compound; space group; system; method; result
intermetallic HfZrMoRh; P4mm; -; HSE; "electronic DOS in a window of about ±0.2 eV centered on the Fermi energy 0.608 states/eV per atom; average Fermi velocity 4.363 10⁵ m/s"
lanthanum nickel copper silicide LaNiCuSi2; I-4m2; same cell size and shape as ZrNiCuSi2; r²SCAN; "electronic DOS in a window of about ±0.2 eV centered on the Fermi energy 0.539 states/eV per atom; orientationally averaged unscreened plasma frequency 4.548 eV; Drude ħω_p (ab-plane component) 4.151 eV; free-carrier plasma energy in the c direction 5.254 eV; directionally averaged resistivity–mean free path product 10.99 10⁻¹⁶ Ω m²; (ρλ)_ab 11.32 10⁻¹⁶ Ω m²"
MgCdInBi; Pmmm; -2.4% uniaxial strain along [001], other dimensions held; vdW-DF-C09; "electronic DOS in a window of about ±0.2 eV centered on the Fermi energy 0.408 states/eV per atom; average Fermi velocity 9.506 10⁵ m/s"
Zr2NiAg; Fm-3m; -; SCAN; "electronic DOS in a window of about ±0.2 eV centered on the Fermi energy 1.234 states/eV per atom; average Fermi velocity 3.261 10⁵ m/s"
Ca2Rh3Sb; R-3m; -; HSE; "electronic DOS in a window of about ±0.2 eV centered on the Fermi energy 0.405 states/eV per atom; isotropic shear modulus μ (Hill approximation) 49.81 GPa; polycrystalline Young's modulus (Hill) 130.8 GPa; single-crystal elastic constant C11 184.8 GPa; single-crystal elastic constant C12 57.71 GPa; single-crystal elastic constant C13 90.07 GPa"
ordered Sn0.2Ge0.8; R3m; +1.6% uniaxial deformation along [0001], cell otherwise fixed; r²SCAN; "electronic DOS in a window of about ±0.2 eV centered on the Fermi energy 0.038 states/eV per atom; strain-induced change in total energy 2.721 meV per atom; σ (uniaxial, tension positive) 2.100 GPa"
Ta2RuAl3; R-3m; on the lattice of Hf2RuAl3; HSE; electronic DOS in a window of about ±0.2 eV centered on the Fermi energy 0.556 states/eV per atom
Sn2C3Si3; Cmm2; -; DFT-LDA; electronic DOS in a window of about ±0.2 eV centered on the Fermi energy 0.315 states/eV per atom
intermetallic Ag3Zn; Pm-3m; -; SCAN; "electronic DOS in a window of about ±0.2 eV centered on the Fermi energy 0.259 states/eV per atom; average Fermi velocity 12.40 10⁵ m/s"
intermetallic IrNi5; Cmmm; -; DFT-LDA; "electronic DOS in a window of about ±0.2 eV centered on the Fermi energy 1.950 states/eV per atom; spin polarisation of the electronic states near the Fermi level -21.24 %; largest atomic spin magnetic moment 0.426 Bohr magnetons"
Zr5TaIr2; P-4m2; on the lattice of Ti5TaIr2; GGA-PBEsol; electronic DOS in a window of about ±0.2 eV centered on the Fermi energy 0.824 states/eV per atom
intermetallic ZrRhPt; P6_3/mmc; same cell size and shape as TiRhPt; revTPSS; electronic DOS in a window of about ±0.2 eV centered on the Fermi energy 0.536 states/eV per atom